First-principles data

Crystal & Symmetry & Case & Theory & Remark & E_surf [J/m^2] \\
\hline
(10-14)-oriented CsSc3Te4 surface & R-3m & - & DFT-r2SCAN & - & 0.41 \\
Lu2NiGe6 & C2/m & (110) surface, no spin & DFT-r2SCAN & - & 1.25 \\
(10-13)-oriented SrLuMgGa2S6F surface & P312 & - & r2SCAN+rVV10 & - & 0.73 \\
Y3CuSiSe7 & P63 & (10-10) surface & DFT-r2SCAN & - & 0.56 \\
(1 1 -1)-oriented Sc2NiGe6 surface & C2/m & no spin & r2SCAN+rVV10 & - & 1.36 \\
(0001)-oriented CsZr8Te9 surface & P-6m2 & - & DFT-r2SCAN & - & 0.31 \\
PdHf7O16 & P1 & (010) surface & DFT-r2SCAN & - & 1.52 \\
MnCo4Ge6 & I-42m & (112) surface & DFT-r2SCAN & - & 1.32 \\
(1 3 0)-oriented Ca10As2S7 surface & Cmc2_1 & - & DFT-r2SCAN & - & 0.55 \\
(10-10)-oriented CoNiGa2Ge surface & P3m1 & no spin & DFT-PBEsol & - & 1.42 \\
(3 3 2)-oriented TiTe4 surface & P4/mcc & - & r2SCAN+rVV10 & perhaps lowered by a distortion & 0.39 \\
Ga2SeS & C2/c & (112) surface & DFT-r2SCAN & - & 0.18 \\
Ac4O5Te & P-3m1 & (01-12) surface & DFT-r2SCAN & - & 0.53 \\
(1 3 2)-oriented Be3TeSe2 surface & Imm2 & - & r2SCAN+rVV10 & - & 0.63 \\
(1 0 -1)-oriented ScMgHf14C8N8 surface & Pm & - & DFT-r2SCAN & - & 1.74 \\
Cu2S (copper(I) sulfide) & P-31c & (20-21)-oriented surface & DFT-r2SCAN & perhaps lowered by a distortion & 0.17 \\
(0 0 1)-oriented beta-vanadium pentoxide surface & - & - & r2SCAN+U+rVV10 & - & 0.39 \\
(20-21)-oriented Hf3N surface & P6_322 & - & DFT-r2SCAN & - & 2.41 \\
(0 1 0)-oriented Ca2MgMoO6 surface & P2_1/c & - & DFT-r2SCAN & - & 1.14 \\
(0 1 1)-oriented La5Y3O12 surface & I2_12_12_1 & - & DFT-r2SCAN & - & 0.98 \\
(11-20)-oriented BeSi4Te surface & P3m1 & - & r2SCAN+rVV10 & - & 1.34 \\
(1 0 2)-oriented BaLaPd4Si4 surface & P4/mmm & - & DFT-r2SCAN & perhaps lowered by a distortion & 0.98 \\
Sc2CS & P63/mmc & (10-10) surface & DFT-r2SCAN & - & 1.26 \\
Zr2MnGe2 & P4/mbm & (211) surface & DFT-r2SCAN & - & 1.54 \\